DFT results

Within HSE06, a (100) film of Sc4TiAs5 (about 8 Å thick ({310} on the underlying cubic axes)) is found to have an E_vac − EF of 3.96 eV.

Within HISS, the (0001) surface of Co3Ga2Al2 (R-3m) (19.2 Å film) is found to have an E_vac − EF of 4.83 eV.

Within PBEsol, the (11-20) surface of SrMgZn2 (R-3m) (4.6 Å film) is found to have an E_vac − EF of 3.35 eV.

The (010) surface of monoclinic NdO2 (C2/m, #12) (6.0 Å thick film) was studied in PBEsol, where its E_vac − EF equals 3.36 eV.

Within HSEsol+SOC, the (001) surface of monoclinic PtSiY2 (P21/m, #11) (21.9 Å thick film) is found to have an E_vac − EF of 2.34 eV.

Within r²SCAN+rVV10, the (111) surface of cubic Ir3W (Pm-3m, #221) (8.9 Å thick film) is found to have an E_vac − EF of 5.48 eV.

Within HSE06, the (110) surface of tetragonal AgAl2Mn (P4/mmm, #123) (5.9 Å thick film) is found to have an E_vac − EF of 4.52 eV.

Within HSE12s, the (010) surface of orthorhombic Au2SbSn2 (Cmc21, #36) (6.3 Å thick film) is found to have an E_vac − EF of 4.34 eV.

The (10-11) surface of rhombohedral Ir2PdY4 (R-3m, #166) (12.3 Å thick film) was studied in r²SCAN, where its E_vac − EF equals 2.84 eV.

The (010) surface of monoclinic PRuSe (P21/c, #14) (8.9 Å thick film) was studied in PBEsol, where its E_vac − EF equals 4.76 eV.

Within r²SCAN, the (10-10) surface of hexagonal CrNbSi (P-62m, #189) (11.4 Å thick film) (remark: doubtful) is found to have an E_vac − EF of 4.25 eV.

The (110) surface of La3AuZn2 (P4/mmm) (10.5 Å film) was studied in r²SCAN+SOC, where its E_vac − EF equals 2.88 eV.

The (100) surface of Rh2O3(II)-type Fe2O3 (3.4 Å thick film) was studied in LDA, where its E_vac − EF equals 5.68 eV. In experiments on Fe2O3 (R-3c), the work function is 5.4 eV.

The (100) surface of tetragonal Au4Lu (I4/m, #87) (9.9 Å thick film) was studied in PBEsol, where its E_vac − EF equals 4.71 eV.

The (001) surface of cubic AlSe8V4 (F-43m, #216) (15.1 Å thick film) was studied in PBEsol, where its E_vac − EF equals 5.08 eV.

The (010) surface of orthorhombic AlIn2Ir2NiTi3 (Amm2, #38) (6.3 Å thick film) was studied in r²SCAN+rVV10, where its E_vac − EF equals 4.56 eV.

Within HSE03, the (110) surface of tetragonal Hf4Ru5Y (P4/mmm, #123) (9.1 Å thick film) is found to have an E_vac − EF of 4.20 eV.

Within PBEsol, the (100) surface of tetragonal La2Mg2NSb2 (I4/mmm, #139) (9.1 Å thick film) is found to have an E_vac − EF of 3.27 eV.

The (010) surface of monoclinic Ag2Cu2O6Te (C2/m, #12) (8.8 Å thick film) was studied in PBEsol (remark: not the ground state), where its E_vac − EF equals 5.22 eV.

The (100) surface of orthorhombic Co3Ga2Ge2 (Immm, #71) (3.9 Å thick film) was studied in r²SCAN, where its E_vac − EF equals 4.82 eV.

Within LDA, the (101) surface of Mg4AgGa5 (P4/mmm) (11.9 Å film) (remark: doubtful: the cells may differ in a second way, such as a distortion that only some of them made, so their differences needn't come from the stated change) is found to have an E_vac − EF of 3.92 eV.

Within PBEsol, the (10-10) surface of trigonal Sn2TaTi3 (P-3m1, #164) (12.1 Å thick film) is found to have an E_vac − EF of 4.21 eV.

The (10-10) surface of LaRu2NiGa4 (R-3m) (3.6 Å film) was studied in HSE06, where its E_vac − EF equals 3.70 eV.

Within PBEsol, a Ti-for-Bi substitution (TiBi) in a sheet of BiFSe2Sr (1/4 substitution) (remark: doubtful) is found to have an E_vac − EF of 4.34 eV.

The (110) surface of tetragonal CrMn2Ni (P4/mmm, #123) (8.2 Å thick film) was studied in PBEsol (remark: doubtful), where its E_vac − EF equals 4.94 eV.

Within BEEF-vdW, the (101) surface of tetragonal AgNiZr4 (P4/mcc, #124) (6.2 Å thick film) is found to have an E_vac − EF of 3.67 eV.

Within HSE06, the (100) surface of beta-Cu3Ti (8.5 Å thick film) is found to have an E_vac − EF of 4.57 eV.

Within HSE06, the (010) surface of monoclinic Ni2Sc2Si (C2/c, #15) (10.0 Å thick film) is found to have an E_vac − EF of 3.73 eV.

Within r²SCAN+SOC, the (001) surface of HfMoGe (Pnma) (12.4 Å film) is found to have an E_vac − EF of 4.36 eV.

The (100) surface of tetragonal Au4Cu4In (I4/m, #87) (12.1 Å thick film) was studied in HSE06, where its E_vac − EF equals 4.67 eV.

A S-for-Te substitution (STe) (next to 1 Ge and 2 Sb) in a sheet of GeSbTe3 (doped with 16.7% sulfur) was studied in MS0 (remark: doubtful), where its E_vac − EF equals 5.27 eV.

The (110) surface of YRhSb (F-43m) (11.4 Å film) was studied in r²SCAN, where its E_vac − EF equals 3.60 eV.